DFT results

At the GGA-PBEsol level, MoVN (molybdenum vanadium nitride) (space group P3m1) (on the lattice of TiVN) shows a phonon-limited basal-plane resistivity at room temperature of 23.06 μΩ·cm, a ρc (phonon-limited, 300 K) of 17.95 μΩ·cm, an electron-phonon coupling parameter of 0.878 and an electron mean free path at room temperature of 2.904 nm. At the r²SCAN level, RhCu (space group P4mm) (on the lattice of PtCu) shows a phonon-limited basal-plane resistivity at room temperature of 20.87 μΩ·cm, a ρc (phonon-limited, 300 K) of 30.79 μΩ·cm, an electron-phonon coupling parameter of 0.398 and an electron mean free path at room temperature of 4.121 nm. At the r²SCAN level, the Au-Pd compound Au₃Pd (space group P6₃/mmc) (on the lattice of Au3Cu) shows a phonon-limited basal-plane resistivity at room temperature of 2.413 μΩ·cm, a ρc (phonon-limited, 300 K) of 2.881 μΩ·cm, an electron-phonon coupling parameter of 0.114 and an electron mean free path at room temperature of 41.88 nm. According to r²SCAN, the Mg-Ir-Ag compound Mg₆IrAg₂ (space group P3̄m1) has a phonon-limited basal-plane resistivity at room temperature of 8.074 μΩ·cm, a ρc (phonon-limited, 300 K) of 9.797 μΩ·cm, an electron-phonon coupling parameter of 0.295 and an electron mean free path at room temperature of 14.81 nm.